{"formula": "ZrTiAs", "sg": "I4/mmm", "xc": "DFT-r2SCAN", "calculated band gap [eV]": 0.00}